According to r²SCAN, Zr2Mn5Sn3 (#139) has a largest atomic moment of 4.10 μB, a magnetisation of 0.68 T, a size of the spin polarisation at Fermi level of 25 % and a lead of parallel spins over the best other order of -77 meV per magnetic atom.